{"compound": "Bi2TeS2", "space_group": "R3m", "method": "r2SCAN and r2SCAN+rVV10", "electronic permittivity": 15.0, "ionic permittivity": 47.3, "refractive index": 3.87, "birefringence": 0.939, "reflectance below the gap": 0.347, "electronic polarisability [Å³ per formula unit]": 28.3}
{"compound": "TbCsSiS4", "space_group": "#19", "system": "T/K = 600", "method": "r2SCAN+rVV10", "median speed (heat carriers along the worst direction) [km/s]": 1.1, "median lifetime (heat carriers along the worst direction) [ps]": 6.8}
{"compound": "MgCu2Se2", "space_group": "#166", "system": "hole-type charge carriers", "method": "HSE06 + spin-orbit coupling", "Seebeck coefficient at 600 K (doping 1e+18 per cm³) [μV/K]": 670, "Seebeck coefficient at 600 K (doping 1e+19 per cm³) [μV/K]": 474, "Seebeck coefficient at 600 K (doping 1e+20 per cm³) [μV/K]": 289, "Seebeck coefficient at 600 K (doping 1e+21 per cm³) [μV/K]": 126}
{"compound": "CsPdCl3", "space_group": "Ibam", "method": "r2SCAN and r2SCAN+rVV10", "static permittivity": 5}
{"compound": "SnMgN2", "space_group": "#122", "method": "DFT-r2SCAN", "energy of formation [eV/atom]": -0.5}
{"compound": "GaSiAsTe", "space_group": "#156", "method": "r2SCAN+rVV10 and r2SCAN", "remark": "signs depend on the cell's orientation", "piezoelectric strain coefficient (d15) [pC/N]": 8.9, "piezoelectric strain coefficient (d22) [pC/N]": -1.4, "piezoelectric strain coefficient (d31) [pC/N]": 0.5, "piezoelectric strain coefficient (d33) [pC/N]": 1.5}
{"compound": "AlFeTeO6", "space_group": "#163", "method": "r2SCAN+U", "remark": "without LO-TO splitting", "top optical phonon [cm-1]": 777}
{"compound": "SnCdCu2Te3Se", "space_group": "#8", "method": "r2SCAN+rVV10", "states at Fermi level with spin-orbit coupling [per eV per atom]": 0.008}